Simulation summary

Task: estimate the HSE06 hybrid DFT result for an atomically thin sheet of SnGeO4.
Answer: ionization potential 9.69 eV

Task: estimate the HSE06@PBE result for the (10-10) surface of PbSnS2 (R-3m) (7.1 Å film).
Answer: ionization potential 5.26 eV

Task: estimate the r2SCAN+rVV10 result for the (001) face of monoclinic SiGe (#15) (9.6 Å film, hydrogen-capped).
Answer: ionization potential 4.50 eV

Q: What does PBE+D3(BJ) give for the (100) face of orthorhombic InAl2P2As (#44) (6.0 Å film)?
A: The ionization potential is 5.40 eV.